Simulation summary

TiVO4 (P2/m) | r2SCAN+U | formation energy: -2.86 eV/atom
Zr2Ge (P6222) | r²SCAN | bulk modulus: 127 GPa
monoclinic barium trimolybdate (BaMo3O10) (P2_1/c), (001) face | r²SCAN (remark: perhaps lowered by a distortion) | surface energy: 0.32 J/m2
Ti7CrC8 (Fm-3m) | r²SCAN | largest atomic moment: 1.69 μB | magnetisation: 0.00 T | size of the spin polarisation at Fermi level: 0.00 % | lead of parallel spins over the best other order: -46 meV per magnetic atom
monoclinic Sr2ZnO6Se (P2_1/c) | r²SCAN | magnetic moment: 0.00 μB/atom
rhombohedral ZrMgN2 (R-3m) | r2SCAN+rVV10 | shear modulus: 137 GPa | Young's modulus: 333 GPa
In3O4 (Fd-3m) | r²SCAN | magnetic moment: 0.00 μB/atom
TaNb3Mn8Sn4 (Pm-3m), (210) surface | r²SCAN | surface energy: 1.54 J/m2